14H-CdI2 in No. 156, isolated sheet, 3 monolayers by HSE06@PBE -> E_vac − E_VBM 6.8 eV
TaW in No. 65 by DFT-LDA -> volume per atom 16 Å^3/atom
beta-TeO2 in Pbca, sheet, 1 layer by PBEsol+D3(BJ) -> CBM depth below vacuum 3.1 eV
CoCu in C2/m, (100) surface, 8.2 Å film by GGA-PBE -> total magnetic moment per atom 0.8 Bohr magnetons per atom
Hf2ZrTiN4 in No. 12 by PET-OMat-S (machine-learned potential) -> G_VRH 138.0 GPa, Young's modulus (Voigt–Reuss–Hill average) 348.0 GPa, Voigt-Reuss-Hill Poisson ratio ν_VRH 0.261, aggregate compressional wave velocity VP 6.500 km s⁻¹, polycrystalline shear wave velocity 3.698 km s⁻¹, elastic-constant Debye temperature TD 544.5 K
A15 Nb3Au, substitutional Pt impurity at the Au site, site fraction 1/8 by r2SCAN meta-GGA -> near-Fermi-level density of states (DOS, window half-width ≈ 0.4 eV) 1.089 states/eV per atom
InGa2P3 in No. 156, substitutional Mg impurity at the Ga site (site 1 of 2), site fraction 1/8 by RPBE -> calculated max. energy gap near EF 1.182 eV, calculated electronic gap between occupied and empty levels 0.000 eV
TiSnSi2O8 in P3m1 by rigid-ion Morse (force field) -> highest Γ-point phonon frequency of the simulation cell 1072 cm-1
W2PN3 in No. 8 by GGA-PBEsol -> aggregate compressional wave velocity VP 6.789 km s⁻¹, polycrystalline shear wave velocity 3.812 km s⁻¹, elastic-constant Debye temperature TD 570.0 K
Au3Cu in P4/mmm, Cd substituting for Cu, 1 in 8 by PET-OMat-S (machine-learned potential) -> substitution energy 0.0 eV
SiSSe in P3m1, sheet, 3 layers by PBEsol+D3(BJ) (remark: doubtful) -> CBM depth below vacuum 5.8 eV
ordered Sc0.8Al0.2N in No. 166, substitutional Cd impurity at the Al site, site fraction 1/4 by GGA-PBEsol -> substitution energy 5.1 eV
CdI2-type SnSe2, isolated sheet, layer count 1 by PET-MAD-S 1.6+D3(BJ) (machine-learned potential) -> cleavage energy 0.3 J/m2
Sr2MgH6 in P-3m1, neutral Li interstitial, 27-atom cell, from the pure elements by PBE+D3(BJ) (remark: doubtful: it includes the strain energy of another functional's geometry) -> ΔEf 0.7 eV
Cd2Hg3Se2Te3(010) surface in No. 8, 4.6 Å thick film by GGA-PBE -> CBM depth below vacuum 3.9 eV
Bi4Sb2Te9 in Cm, sheet, 1 layer by PBE+D3(BJ) -> mean nearest-neighbour distance 3.053 Å, geometric thickness (center to center of the outermost atoms) 7.577 Å, length of lattice vector a 4.310 Å, b-axis length 22.43 Å